Simulation summary

Crystal; Symmetry; Case; Functional; Remark; Result
CoSiTi; P6̄2m; -; DFT (LDA); -; density of states within about 0.4 eV of the Fermi level 0.734 states/eV per atom
As₂SSe₃Sr; P1; -; MACE-MPA-0 (machine-learned potential); -; volume 29.8 Å³ per atom
AlGaInP₃; Cmc2₁; -; SevenNet-l3i5 (machine-learned potential); -; elastic Debye temperature 369.5 K
ScO2; C2/m; Lu substituting for Sc, 1 in 8; hybrid DFT (HSE06); doubtful: it includes the strain energy of another functional's geometry; substitution energy 0.15 eV
Ti6In2O; P-3m1; (10-10) surface, 5.1 Å film; DFT (LDA); doubtful: it includes the strain energy of another functional's geometry; surface energy 1.93 J/m²
TaWN; P31m; (10-10) surface, 9.0 Å film; r²SCAN+D3(BJ)-ATM; -; work function 4.28 eV
In₂SbTi₅; I4/mmm; Sb_Ti⁰ center (next to 4 Sb and 8 Ti), 32-atom cell; DFT-PBEsol; -; density of states within about 0.4 eV of the Fermi level 0.835 states/eV per atom
2H-barium nickelate; -; Sb_Ni center, 1 in 12; DFT (r2SCAN); -; "net spin moment of the cell 1 μB; largest spin moment on one atom 0.480 μB"